| Compound | Space group | System | Theory | Remark | Result |
|---|---|---|---|---|---|
| rutile VO₂ | - | AFM ↑↓↑↓ | HSE06 hybrid DFT | doubtful | maximum atom-resolved spin moment 0.948 μB |
| rhombohedral Sr₂SiGeH₁₂ | R3̄m | +2.4% equibiaxial strain in (0001) | GLLB-SC | - | calculated energy gap 2.94 eV |
| cubic GeC₂As₄ | Pn3̄m | - | HSE12s | - | calculated energy gap 0.00 eV |
| triclinic C₁₀H₈Cl₂CuI₂N₂ | P1̄ | - | PBEsol+DMFT | - | maximum PM-phase persistent d-shell moment 0.711 μB; max. instantaneous d moment 0.861 μB |
| UNiP2 | P4/nmm | - | GGA-PBEsol | - | total magnetic moment per atom 0.28 Bohr magnetons per atom |
| cubic CaCo₃V₄O₁₂ | Im3̄ | - | GGA-PBEsol | - | maximum atom-resolved spin moment 1.351 μB |
| rhombohedral NbMoN₂ | R3̄m | under 9 GPa pressure | r²SCAN+rVV10 | - | mean density of states in a window of roughly ±0.2 eV centred on E_F 0.646 states/eV per atom; mean carrier speed at the Fermi energy 5.434 10⁵ m/s |
| monoclinic Cd₄S₃Se | Pm | +3% [100]/[001] shear strain | GGA-PBEsol | - | m_e* 0.10 mₑ |
| tetragonal Ti₄FeCo₃ | P4/mmm | - | EAM (force field) | - | minimum optical phonon frequency ω_min at the Γ point (imaginary modes negative) 99.89 cm^-1 |
| tetragonal AgCuHgHfS₄ | I4̄ | - | PET-OMAD-S (machine-learned potential) | - | elastic stiffness c44 19.69 GPa; Poisson's ratio (Voigt–Reuss–Hill average) 0.399; polycrystalline P-wave velocity 3.721 km s⁻¹; shear sound speed (polycrystalline) 1.526 km s⁻¹; Debye temperature Θ_D from the average sound velocity 183.6 K |
| orthorhombic CAuClSe | Cmcm | - | r²SCAN+D3(BJ) | - | volume 26.4 Å3/atom |
| rhombohedral TaNb₂WC₄ | R3m | cell parameters taken from ZrNb₂WC₄ | GGA-PBEsol | - | elastic stiffness c33 514.8 GPa; elastic stiffness c44 231.5 GPa; Poisson's ratio (Voigt–Reuss–Hill average) 0.227; polycrystalline P-wave velocity 7.095 km s⁻¹; shear sound speed (polycrystalline) 4.218 km s⁻¹; Debye temperature Θ_D from the average sound velocity 622.2 K |